[r2SCAN meta-GGA] germanium at the coincidence interface of copper (111) with silicon-terminated 3C-SiC(111), area per solute 0.72 nm², supercell with 13:9 surface cells, rotation angle 13.9°, in-plane strains in SiC of -1.4% and -1.4% (remark: not checked against measurements; an idealized interface, with no sites tried inside the SiC; the conductor would break within itself first; includes a transfer of charge that parted faces wouldn't have): solute free-surface segregation energy, SiC fracture surface vs bulk Cu substitutional site (negative if favourable) = -1.46 eV
[r2SCAN meta-GGA] Pd segregated at the Σ7 (321)[-111] symmetric tilt grain boundary in fcc Cu, 1 solute atom per 0.96 nm² (remark: not checked against measurements): E_seg^FS (substitutional site in bulk Cu → as-cleaved surface site, negative = bound) = -0.12 eV